Simulation summary

Sn incorporated on the Ti sublattice (SnTi) in Ti3InN (space group Pm-3m) (with 4.17% tin) was studied in r²SCAN+rVV10 (remark: doubtful: the moment doesn't fit the electron count, so bands are partly filled on this k-mesh), where its net spin moment of the cell equals 8.685 μB and its largest spin moment on one atom equals 0.531 μB.
Cu substituting for Ta in β-TaNO (space group P21/c) (1 in 8) was studied in r²SCAN+rVV10, where its net spin moment of the cell equals 2 μB and its largest spin moment on one atom equals 0.597 μB.